First-principles data

compound, case, functional, remark, result
V_O in a-In-Ga-Zn-O (In:Ga:Zn = 1:3:6), "154-atom sample no. 4, Fermi level at the conduction band minimum, against ½O2", DD-PBE0, a learned potential made the glass; not checked against measurements; corrected for the glass's own relaxation, E_f at the most stable site (q = +2) 3.73 eV
gas-phase dissociative ionization e⁻ + GeMe3(CH2tBu) → GeMe2(CH2tBu)⁺ + CH3 + 2 e⁻, -, r2SCAN-D4//ωB97X-D3(BJ), not checked against measurements, "Eth (thermochemical, 0 K) 9.19 eV"
gaseous SiCl3(OAc), name: (acetato)trichlorosilane, ωB97X-D3(BJ), -, Si–Cl distance (center to ligand) 2.014 Å; min. Si-O distance (centre to ligand) 1.651 Å; longest centre–ligand distance r_max(Si–O) 2.906 Å; smallest ∠(Cl–Si–Cl) 109 deg; largest angle subtended at Si by two Cl atoms 111 deg; narrowest Cl–Si–O angle 84 deg
"F-transfer step from adsorbed MoF5 to the Mo(321) surface, MoF5* → MoF4* + F*", -, harmonic transition-state theory on r2SCAN+rVV10//rev-vdW-DF2, the same calculation in rev-vdW-DF2 missed its lab check on barriers; it probably has a faster way to split, "log10(kf/s⁻¹) at 200 °C 12.5; log10(kf/s⁻¹) at 300 °C 12.5; log10(kf/s⁻¹) at 400 °C 12.5; lg(k_rev/s⁻¹) at 300 °C, site-normalised, unit coverages -1.4; log10 of the reaction probability per incident gas molecule at 300 °C 0.0"
single tantalum adatom on a bare TiN(100) surface, -, r2SCAN+rVV10, -, "adatom–N bond length (shortest) at the lowest-barrier diffusion transition state 1.94 Å; height h at the TS of the most favorable hop, above the top atom of the clean surface 1.73 Å; Bader charge at the saddle point for the most favorable hop 0.39 e; magnitude of the adatom's Hirshfeld magnetic moment (spin only) at the easiest hop's transition state 0.31 μ_B"
clean C54-TiSi2(001) surface, "bis(cyclopentadienyl)dimethylhafnium adsorbed, 1.57 nm² cell", optB88-vdW//r2SCAN+rVV10, "not checked against measurements; a lower, reacted state exists; the slab has a lower form", non-dissociative adsorption energy (negative if bound) -1.43 eV
sapphire (Al2O3), "Mg_i defect, charge +2, no free-carrier scattering, 1e20 defects/cm³", PBEsol (partly with r2SCAN force constants) + T-matrix and Boltzmann transport, the same calculation in r2SCAN missed its lab check on dopants that give free carriers; the defect's scattering is probably a little low, in-plane (⊥ c) lattice thermal conductivity at room temperature 30.0 W/(m·K); phonon thermal conductivity parallel to the c-axis at room temperature 29.9 W/(m·K)
the reaction SiH3I* → SiH3* + I* on Si/Ti-terminated Ti5Si3(0001), -, r2SCAN+rVV10//rev-vdW-DF2, "not checked against measurements; run without spin, with rev-vdW-DF2's change with spin added; the program warned about an electronic state; an adsorbate has partly split", "reaction energy relative to isolated adsorbed species, without coadsorbate interactions -1.61 eV"
near-interface Si dangling bond with three N back-bonds at Si3N4 on both polar faces of Al0.25Ga0.75N, "5.1 Å into the amorphous Si3N4 from interface 2, the N face, (000-1), of Al0.25Ga0.75N against Si3N4, Fermi level at the VBM of Al0.25Ga0.75N, against H2 molecules", r²SCAN, one site in one model; not checked against measurements, "defect formation energy from the H-passivated site, charge state +1 0.47 eV; defect formation energy from the H-passivated site, charge state 0 1.69 eV; defect formation energy from the H-passivated site, charge state -1 4.34 eV"
"heavily boron-doped 3C-SiC (F-43m, doping concentration 1.8×10²¹ cm⁻³, 3.7% C-site substitution)", "periodic array of neutral dopants, at the undoped r2SCAN lattice, no spin-orbit coupling", LAK on r2SCAN geometries, not checked against measurements; its carriers are neither clearly free nor bound, supercell magnetic moment per dopant atom 0.77 μ_B; local magnetic moment of B 0.14 μ_B; local magnetic moment on the neighbors of B 0.08 μ_B
interstitial O in amorphous Ga2O3, "mean over sites, Fermi level at the conduction band minimum, against ½O2", HSE06, "a learned potential made the glass; not checked against measurements, and a related check on crystals missed", E_f (q = 0) 1.08 eV; E_f (q = -2) -2.21 eV
substitutional N at the O site in amorphous In2O3, "at an O site originally bonded to In at 2.02 Å, In at 2.10 Å, In at 2.16 Å", DD-PBE0, "a learned potential made the glass; not checked against measurements, and a related check on crystals missed; one site in one model", "energy change on filling the oxygen vacancy from ½N2 (charge 0 before and -1 after, Fermi level at the conduction band edge, negative if favourable) 1.31 eV; energy change on filling the oxygen vacancy from ½N2 (charge +2 before and -1 after, Fermi level at the conduction band edge, negative if favourable) 1.89 eV"